Calculated properties

(001) surface of SnF4, ligand transfer F* + TiCl4 → Cl* + TiFCl3, which hands Cl to a top Sn atom (originally bonded to 6 F; already with 1 Cl in place of as many F), 1.65 nm² slab cell | r²SCAN+rVV10 (remark: the saddle may be that of another motion) | Cl-Sn separation at the saddle point (bond formed in the reaction): 2.54 Å | Ti-F separation at the saddle point (bond formed in the reaction): 1.92 Å | interatomic Ti-Cl distance in the activated complex (bond cleaved by the reaction): 3.80 Å | interatomic F-Sn distance in the activated complex (bond cleaved by the reaction): 2.07 Å | lower bound on the magnitude of the transition-state imaginary frequency: 35 1/cm